Computed values

orthorhombic Na2Bi2S3Se (Imm2, #44), -1.6% uniaxial strain along [001] | PET-OMat-S+D3(BJ) (machine-learned potential) | volume 23.2 Å³/atom
orthorhombic Ti2Pt2GeSi (Pmn21, #31), +1% uniaxial strain along [010] | MACE-MPA-0 (machine-learned potential) | strain energy 0.719 meV atom⁻¹ | axial stress under uniaxial loading (tensile positive) 1.466 GPa
hexagonal BaLaFe4O7 (P63mc, #186) | PBE+U | a 6.632 Å | unit cell dimension c 10.79 Å
monoclinic In2GeSiO7 (Cm, #8) | DFT-PBE | minimum distance from Ge to its nearest neighbors 1.754 Å | largest Ge–ligand distance in the first coordination shell 1.772 Å